Computed values

* amorphous MoO$_3$ with an OH density of 4.1 nm⁻², as a model of native Mo oxide, reaction [C4H9O3P]H* + HfCl4 → [C4H9O3P]HfCl3* + HCl at a full inhibitor layer of butylphosphonic acid (bound by BuPO3H2 + OH* → PC4H10O3* + H2O; 3.4 per nm²), 1.46 nm² cell: r2SCAN+rVV10 (remark: not checked against measurements; a chelated product may be lower; one patch of a glass that a learned potential made) ΔE$_{rxn}$ (separated reactants → adsorbed products) -1.18 eV, reaction energy from the separated reactants to the separated products -0.93 eV
* V_O near the a-SiO$_2$/a-InGaZnO$_4$ interface, model 2, 0.5 Å into the amorphous SiO2 from interface 2: r²SCAN (remark: one site in one model; one charge is only metastable; includes a wider rearrangement of the stack; the same calculation in HSE06 missed its lab check) thermodynamic transition level ε(+2/+1) relative to the valence band maximum of amorphous InGaZnO$_4$ 2.24 eV, thermodynamic transition level ε(+2/0) relative to the valence band maximum of amorphous InGaZnO$_4$ 1.76 eV